Calculated properties

Formula  Space group  Theory  Result  expt.
Al$_2$In$_2$PAs$_2$Sb  Pmm2  PBE+D4  E$_f$ -0.24 eV atom⁻¹  -
rutile-type zinc(II) fluoride  -  PBE  lowest optical phonon frequency at Γ (imaginary shown as negative) 68.48 1/cm; one-third of the trace of the high-frequency dielectric tensor 2.540; polarization-averaged long-wavelength refractive index 1.594; Δn (n$_e$ − n$_o$) 0.034  refractive index 1.497 (rutile, single crystal)